Simulation summary

Calculations on the band of the Si-C stretch of CH3 bonded to Si (mixed with the wag of SiH2 bonded to C and Si; one mode per cell) at the reacting site after the step SiH3CH3(g) → SiH2CH3* + H* (at an adatom and the nearest rest atom (bare Si and bare Si)) on clean Si(111)-2×2 with adatoms (cell covering 1.5 square nanometres) with r²SCAN+rVV10 (remark: the product may have lower forms) yield a harmonic vibrational frequency of 707 cm⁻¹ and a harmonic frequency with H replaced by D of 630 cm⁻¹.

With r²SCAN with semicore states, we obtain for a Zn atom (bonded to 4 O at 1.93 to 2.07 Å) in InGaZnO₄ (amorphous, low density, 4.75 g/cm³) (pristine, quenched model 3) (remark: such values missed their lab check; a learned potential made the glass) a ⁶⁷Zn quadrupolar coupling constant C_Q of 18.7 MHz.

With DFT (PBEsol), we obtain for a single Cu adatom on Cu(111) with Ge in a quarter of its top layer (remark: the same calculation in r2SCAN+rVV10 missed its lab check on metal adatoms; the added element's arrangement is assumed) an adsorption energy referenced to the isolated gas-phase atom (negative if bound) of -2.866 eV.

Calculations on dissociation of adsorbed CH₂CCHCCH into adsorbed CHCCHCCH and an adsorbed H atom on Si-terminated PtSi(011) (axes b < a < c) with rev-vdW-DF2 (remark: this method missed its lab check) yield a forward activation barrier from the adsorbed reactant of 1.71 eV and an ETS − E(gas-phase reactant) of -1.60 eV.

With HISS, we obtain for amorphous In₂O₃ with an O vacancy (EF = EC, 21 sampled sites capable of trapping electrons) (remark: a learned potential made the glass; not checked against measurements) a fraction of sites with stable charge state +2 of 76 % and a fraction of sites with stable charge state 0 of 24 %.

With r²SCAN+rVV10, we obtain for one CO2 molecule in hydrogenated amorphous silicon nitride (a-SiN:H, 20 at.% H, Si₄₄N₆₂H₂₆ supercell) (min.-energy site, 1 cell, d(center–nearest atom) = 2.61 Å in pristine glass, min. contact d(O···H) = 2.14 Å) (remark: not checked against measurements; the glass is a bond-switching model; for the intact gas, which may also react with the glass) a binding energy of the dissolved species in the host (free gas as zero, negative if bound) of -0.65 eV and a ZPE correction to E_sol of 0.02 eV.

Calculations on methanesulfonic acid adsorbed on clean molybdenum (110) surface (cell footprint 1.12 nm²) with r²SCAN+rVV10 (remark: a lower, reacted state exists) yield a molecular adsorption energy (negative if bound) of -1.19 eV.

Calculations on Ge-site Ga at the (111) ESF in Ge [No. 227] (q = 0, including its carrier, as in heavily doped material) with r²SCAN (VASP) yield a relaxation volume far from the fault of -0.1 Å^3.

Calculations on a polar o-phase (Pca21) Hf₀.₅Zr₀.₅O₂ (010) film with 6 layers of metal ions and vacuum on both sides (polar axis c, Hf and Zr in alternate planes, with 1 × (3 O replaced by 2 N) on each face per 27 Å² cell) with HSE06 on r²SCAN+rVV10 geometries (remark: this method missed its lab check; the k-mesh can miss a band edge) yield a depth of the bulk valence band maximum below the higher of the two surface vacuum levels of 8.14 eV and an E_vac − E_VBM(bulk) on the side with the lower vacuum level of 6.64 eV.

Calculations on polar Pca2₁ Hf₀.₅Zr₀.₅O₂ containing Fe on 18.8% of cation sites together with compensating O-site vacancies on 4.69% of O sites (fully relaxed Hf₁₃Zr₁₃Fe₆O₆₁ supercell, one special quasi-random structure) with r2SCAN meta-GGA (remark: not checked against measurements) yield a cell parameter a of 5.222 Å, a unit-cell edge b of 5.025 Å and a unit-cell parameter c of 5.060 Å.

With transition-state theory with Eckart tunneling on r²SCAN-D4//ωB97X-D3(BJ), we obtain for the gas-phase protolysis MoOF4 + HCl → MoOClF3 + HF (remark: the same calculation in ωB97M-V missed its lab check on rates; part of the path wasn't followed, so the barrier may be higher) a log10 k_HPL at 100 °C (k in cm³/molecule/s) of -18.7, a log10 k_HPL at 200 °C (k in cm³/molecule/s) of -17.5, a log10 k_HPL at 300 °C (k in cm³/molecule/s) of -16.7 and a log10 k_HPL at 400 °C (k in cm³/molecule/s) of -16.1.

Calculations on CH₃CH₂C/RuSi(110) (CsCl-type, Ru/Si-terminated) with rev-vdW-DF2 yield a minimum adsorbate–surface C–Si distance of 1.84 Å, a minimum adsorbate–surface C–Ru distance of 2.09 Å, a longest C–C bond in the adsorbed species of 1.54 Å and a longest C–H bond in the adsorbed species of 1.11 Å.

With transition-state theory on rev-vdW-DF2//r²SCAN+rVV10, we obtain for the reaction O-H* + Si(nPr)(OMe)3 → O-Si(OMe)3* + C3H8 (first ligand exchange) on hydroxylated (101) surface of α-cristobalite SiO₂, 4.9 OH nm⁻², all single silanols (cell cross-section 1.63 nm² parallel to the surface) (remark: r2SCAN+rVV10 missed its lab check on barriers; a higher saddle may lie on the way) a log10 k_ads→TS (k in s⁻¹) at 100 °C of -13.6, a log10 k_ads→TS (k in s⁻¹) at 200 °C of -8.2, a log10 k_ads→TS (k in s⁻¹) at 300 °C of -4.6 and a log10 k_ads→TS (k in s⁻¹) at 400 °C of -2.2.

Calculations on WCl5 adsorbed on clean ruthenium (0001) surface (cell footprint 1.01 nm²) with r²SCAN+rVV10 yield a shortest distance from the molecule's W to the surface's Ru of 2.47 Å, a shortest distance from the molecule's Cl to the surface's Ru of 2.40 Å, a maximum relative elongation of the molecule's W–Cl bonds on adsorption of 14 % and a net molecular charge in the adsorbed state (Bader partitioning) of -0.90 e.

Calculations on the hop of a single Mo impurity into an adjacent Rh vacancy in Rh [No. 225] (2.69 Å hop along (0, 0.5, 0.5) in fractional coordinates) with PBEsol + a wind-force scattering model (remark: the same calculation in r2SCAN missed its lab check; its sign is often wrong in transition metals) yield an electron-wind parameter K = ρZ_wind for I ∥ jump vector, counted negative when the wind drives the atom along the electron flow of 142 μΩ cm.

Calculations on gaseous [Zr(NEtMe)4]2 with PBE0-D3(BJ) yield a dipole moment of the molecule, μ of 0.00 D, an orbital energy of the HOMO of -5.24 eV, a theoretical E_gap (HOMO-LUMO) of 4.95 eV, a zero-point vibrational energy (ZPVE) of 2319.6 kJ/mol, a standard entropy S° at 298 K of 1144 J/(mol K) and a strongest IR band position (harmonic) of 2963 cm⁻¹.